Calculated properties

At the optB86b-vdW level, CuBeTe$_2$ (space group I$\bar{4}$2d, No. 122) shows an enthalpy of formation of -0.14 eV per atom.
According to r²SCAN, MgSi(BO$_3$)$_2$ (space group R$\bar{3}$, No. 148) has an enthalpy of formation of -2.78 eV per atom.
According to r²SCAN, K$_2$ZnZrSe$_3$S (space group Cm, No. 8) has an enthalpy of formation of -1.42 eV per atom.
At the r²SCAN level, ScRh$_2$Si$_2$ (space group I4/mmm, No. 139) shows an enthalpy of formation of -1.09 eV per atom.
According to r²SCAN, Sc$_5$SbSe$_5$ (space group C2/m, No. 12) has an enthalpy of formation of -1.76 eV per atom.
At the r²SCAN level, Mo$_4$CdSnB$_4$ (space group I$\bar{4}$2m, No. 121) shows an enthalpy of formation of -0.35 eV per atom.
According to r2SCAN+rVV10, ZnGaSbTe (space group Pmm2, No. 25) (non-spin-polarized) has an enthalpy of formation of -0.35 eV per atom.
At the r2SCAN+rVV10 level, GaAlGeO$_5$ (space group P$\bar{1}$, No. 2) shows an enthalpy of formation of -2.42 eV per atom.
At the r²SCAN level, Ta2Ir2GaAs (space group I-42d) shows an enthalpy of formation of -0.68 eV per atom.
According to r²SCAN, kesterite Cu$_2$MgSnSe$_4$ has an enthalpy of formation of -0.61 eV per atom.
At the GGA-PBEsol level, CsLaSi$_2$Te$_2$O$_{12}$ (space group P$\bar{3}$, No. 147) shows an enthalpy of formation of -2.10 eV per atom.
According to HSE, Y$_3$NbO$_7$ (space group C222$_1$, No. 20) has an enthalpy of formation of -3.49 eV per atom.